Calculated properties

- NiAs-type NiTe: LDA (remark: without LO-TO splitting) highest Γ-point phonon frequency 222 cm-1